Computed values

GGA-PBEsol gives Pb2Mg2SeSTe2 (Pm) (remark: without LO-TO splitting) a highest zone-center phonon of 241 cm-1.
MACE-MPA-0 (machine-learned potential) gives Mg2Y3Sc (P4/mmm) (remark: without LO-TO splitting) a highest zone-center phonon of 209 cm-1.
HSE gives tetragonal yttrium disilicide (-1.5% uniaxial deformation along [100]) (remark: without LO-TO splitting) a highest zone-center phonon of 446 cm-1.
GGA-PBEsol predicts that PRuSe (P21/c, monoclinic) (under 12 GPa) (remark: without LO-TO splitting) has a highest zone-center phonon of 433 cm-1.
PET-MAD-S 1.6 (machine-learned potential) predicts that Ir7Sn (Fm-3m, cubic) (remark: without LO-TO splitting) has a highest zone-center phonon of 223 cm-1.
GGA-PBEsol gives CdMg2O4Zn (P-4m2, tetragonal) (-0.5% uniaxial deformation along [001]) (remark: without LO-TO splitting) a highest zone-center phonon of 604 cm-1.
HSE gives SrNi2B2N (I4/mmm) (remark: without LO-TO splitting) a highest zone-center phonon of 1219 cm-1.
GGA-PBEsol predicts that AuV8 (I4/mmm, tetragonal) (+2% biaxial strain in (001), no Poisson relaxation) (remark: without LO-TO splitting) has a highest zone-center phonon of 321 cm-1.
r²SCAN gives AlCr3 (Fm-3m, cubic) (at the lattice parameters of Co3Al) (remark: doubtful; without LO-TO splitting) a highest zone-center phonon of 449 cm-1.
GGA-PBEsol predicts that As3CsMg2Zn2 (Pmmm, orthorhombic) (remark: without LO-TO splitting) has a highest zone-center phonon of 300 cm-1.
r²SCAN+D4 gives LiCa2AgF6 (R3) (remark: without LO-TO splitting) a highest zone-center phonon of 427 cm-1.
rigid-ion Morse (force field) predicts that CaO2Zn (Cmcm, orthorhombic) (remark: without LO-TO splitting) has a highest zone-center phonon of 763 cm-1.
PET-OMAD-S (machine-learned potential) predicts that Cs2GeCl2I2 (I4/mmm) (remark: without LO-TO splitting) has a highest zone-center phonon of 135 cm-1.
GGA-PBEsol gives Ti3HfIn2 (P4/mmm) (remark: without LO-TO splitting) a highest zone-center phonon of 226 cm-1.
GGA-PBEsol predicts that MgNScZr2 (P4/mmm, tetragonal) (at the lattice parameters of ScZr2ZnN) (remark: without LO-TO splitting) has a highest zone-center phonon of 605 cm-1.
r²SCAN+D3(BJ) gives H2S3SeY2 (Pm, monoclinic) (+0.75% uniaxial deformation along [010]) (remark: doubtful: the cell may not be fully relaxed; without LO-TO splitting) a highest zone-center phonon of 2643 cm-1.
GGA-PBEsol gives TiSi2-type titanium digermanide (-2% biaxial strain parallel to (100)) (remark: without LO-TO splitting) a highest zone-center phonon of 345 cm-1.
SevenNet-0 (machine-learned potential) predicts that KRuF6 (potassium hexafluororuthenate(V)) (P312, trigonal) (remark: without LO-TO splitting) has a highest zone-center phonon of 619 cm-1.
r²SCAN gives Cu3GeSr2 (R-3m, rhombohedral) (at the lattice parameters of Sr2Pd3Ge) (remark: without LO-TO splitting) a highest zone-center phonon of 150 cm-1.
PET-OMat-S (machine-learned potential) gives NbSi2TaW2 (Fmm2, orthorhombic) (at the lattice parameters of HfTaW2Si2) (remark: without LO-TO splitting) a highest zone-center phonon of 442 cm-1.
r²SCAN gives Ni4TiGe3 (Im-3m) (remark: without LO-TO splitting) a highest zone-center phonon of 267 cm-1.
SevenNet-0+D3(BJ) (machine-learned potential) gives BaO6PRh (P312, trigonal) (remark: without LO-TO splitting) a highest zone-center phonon of 700 cm-1.
GGA-PBEsol predicts that CoHfNiSi3 (R3m, rhombohedral) (+1% biaxial strain in (0001), no Poisson relaxation) (remark: without LO-TO splitting) has a highest zone-center phonon of 335 cm-1.
r²SCAN predicts that MgCd4O5 (I-4) (-2.25% uniaxial strain along [001], other dimensions held) (remark: without LO-TO splitting) has a highest zone-center phonon of 540 cm-1.
GGA-PBEsol predicts that Cr6AlSi (P4/mmm) (remark: doubtful; without LO-TO splitting) has a highest zone-center phonon of 423 cm-1.
GGA-PBEsol gives CdMg7O8 (P3m1, trigonal) (remark: without LO-TO splitting) a highest zone-center phonon of 563 cm-1.
PET-OMat-S (machine-learned potential) gives PSiW2 (P4mm, tetragonal) (remark: without LO-TO splitting) a highest zone-center phonon of 371 cm-1.
r²SCAN predicts that CuGaO4Sn2 (C2/m, monoclinic) (under uniaxial strain of +3% in the [001] direction, other dimensions fixed) (remark: without LO-TO splitting) has a highest zone-center phonon of 628 cm-1.
GGA-PBEsol predicts that As2B2GaSb (I-4m2, tetragonal) (remark: without LO-TO splitting) has a highest zone-center phonon of 619 cm-1.
HSE gives RhTi2W (P4/mmm, tetragonal) (remark: without LO-TO splitting) a highest zone-center phonon of 331 cm-1.
rev-vdW-DF2 gives AsPd2SiSr (I4mm, tetragonal) (remark: without LO-TO splitting) a highest zone-center phonon of 302 cm-1.
PET-OMat-S (machine-learned potential) gives Ta4InGeN2 (P-6m2) (remark: without LO-TO splitting) a highest zone-center phonon of 519 cm-1.